[r2SCAN] Zr₂Ga (P6₃/mmc): density = 6.99 g/cm³, energy above competing phases = 40 meV/atom, cohesive energy = 5.23 eV/atom, states at Fermi level = 0.94 per eV per atom
[r²SCAN+rVV10] Ag₉Te₄ (I4₁22): density = 8.32 g/cm³, energy above competing phases = 88 meV/atom, cohesive energy = 2.93 eV/atom, states at Fermi level = 0.22 per eV per atom
[r2SCAN] ordered Hf₁.₅Zr₀.₅N (C2/m): density = 11.52 g/cm³, energy above competing phases = 9 meV/atom, cohesive energy = 7.08 eV/atom, states at Fermi level = 0.73 per eV per atom
[r2SCAN] Ba6Sb2O (I4/mcm): density = 4.50 g/cm³, energy above competing phases = 223 meV/atom, cohesive energy = 3.41 eV/atom, states at Fermi level = 0.51 per eV per atom
[r²SCAN+U+rVV10] CuReO4 (P21/c): density = 7.50 g/cm³ [measured: CuReO4 (phase not stated): density 5.7 g/cm³]
[r2SCAN] ordered Hf₀.₂₅Zr₀.₇₅O₂ (P4̄2m): density = 7.14 g/cm³, energy above competing phases = 32 meV/atom, cohesive energy = 7.57 eV/atom
[r2SCAN] Ta₅Si₈ (P4/mbm): density = 9.21 g/cm³, cohesive energy = 6.17 eV/atom, states at Fermi level = 0.272 per eV per atom
[r²SCAN+rVV10] RaB₂O₄ (R3̄): density = 4.96 g/cm³, energy above competing phases = 26 meV/atom, cohesive energy = 6.55 eV/atom
[r²SCANh] Cu₁₅Cd₈InSi₈Te₈S₂₄ (P1): density = 4.83 g/cm³, energy above competing phases = 78 meV/atom
[r²SCAN+U] ScMoO₃ (R3̄): density = 5.27 g/cm³, energy above competing phases = 22 meV/atom
[r2SCAN] ZrGaGe₂ (Cmcm): density = 6.96 g/cm³, energy above competing phases = 47 meV/atom, cohesive energy = 4.51 eV/atom, states at Fermi level = 0.30 per eV per atom
[r2SCAN] BeCN₂ (Pbcm): density = 2.19 g/cm³, energy above competing phases = 10 meV/atom, cohesive energy = 5.84 eV/atom
[r2SCAN] CsBaSrLaMg₄Be₄Al₈N₁₆ (I4̄): density = 4.22 g/cm³, cohesive energy = 4.99 eV/atom
[r2SCAN] TlScSiS4 (C2/m): density = 3.80 g/cm³, energy above competing phases = 19 meV/atom, cohesive energy = 4.47 eV/atom
[r2SCAN] Li₃In₃Ga₂Nb₄O₈ (P3): density = 6.34 g/cm³, energy above competing phases = 26 meV/atom, cohesive energy = 5.27 eV/atom, states at Fermi level = 0.10 per eV per atom
[r²SCAN+U] Sm₆WMo₅O₁₈ (P2₁): density = 8.00 g/cm³, energy above competing phases = 34 meV/atom
[r2SCAN] Pb₃InRu₄O₁₄ (C2): density = 8.29 g/cm³, energy above competing phases = 20 meV/atom, cohesive energy = 4.72 eV/atom, states at Fermi level = 0.25 per eV per atom
[r2SCAN] KSn₂Sb₂ (R3̄m): density = 5.08 g/cm³, cohesive energy = 2.73 eV/atom, states at Fermi level = 0.431 per eV per atom
[r²SCAN+rVV10] Mg10Cd4SnTe16 (Pma2): density = 4.48 g/cm³, energy above competing phases = 20 meV/atom, cohesive energy = 2.96 eV/atom
[r²SCAN+rVV10] NaHf₄N₅ (R3̄m): density = 11.10 g/cm³, energy above competing phases = 22 meV/atom, cohesive energy = 7.00 eV/atom, states at Fermi level = 0.13 per eV per atom
[r2SCAN] KNa2Cu3P2 (R-3m): density = 3.60 g/cm³, energy above competing phases = -28 meV/atom, cohesive energy = 3.12 eV/atom
[r2SCAN] AgZrO3 (P-1): density = 5.84 g/cm³, energy above competing phases = 163 meV/atom, cohesive energy = 5.55 eV/atom
[r2SCAN] Zn₄GeSiO₈ (F4̄3m): density = 5.83 g/cm³, energy above competing phases = 76 meV/atom, cohesive energy = 4.59 eV/atom
[r2SCAN] Ga₁₀Si₂O₁₉ (Cmc2₁): density = 4.80 g/cm³, energy above competing phases = 84 meV/atom, cohesive energy = 5.14 eV/atom
[r2SCAN] ZnBeS₂ (Cm): density = 3.41 g/cm³, cohesive energy = 3.87 eV/atom
[r2SCAN] Ti2CN (Fd-3m): density = 5.16 g/cm³, energy above competing phases = 7 meV/atom, cohesive energy = 6.94 eV/atom, states at Fermi level = 0.32 per eV per atom
[r²SCAN+rVV10] silicon monosulfide (SiS) (Pnma), no spin: density = 2.59 g/cm³, cohesive energy = 4.06 eV/atom, states at Fermi level = 0.023 per eV per atom [measured: SiS (phase not stated): density 1.853 g/cm³ (288 K)]
[r2SCAN] Ta₆B₄C₅ (C2/m): density = 12.98 g/cm³, energy above competing phases = 127 meV/atom, cohesive energy = 7.92 eV/atom, states at Fermi level = 0.27 per eV per atom
[r2SCAN] K₂InNbO₅ (Ima2): density = 4.17 g/cm³, energy above competing phases = 118 meV/atom, cohesive energy = 4.98 eV/atom
[r2SCAN] Ba₆Mg₁₉Al₄ (F4̄3m): density = 2.72 g/cm³, energy above competing phases = 60 meV/atom, cohesive energy = 2.11 eV/atom, states at Fermi level = 0.56 per eV per atom
[r²SCAN+rVV10] lithium dichromate (Li₂Cr₂O₇) (Fdd2): density = 2.83 g/cm³, energy above competing phases = 12 meV/atom, cohesive energy = 4.78 eV/atom
[r2SCAN] V₂W₃Sn (I4/mmm): density = 13.02 g/cm³, cohesive energy = 6.13 eV/atom, states at Fermi level = 0.45 per eV per atom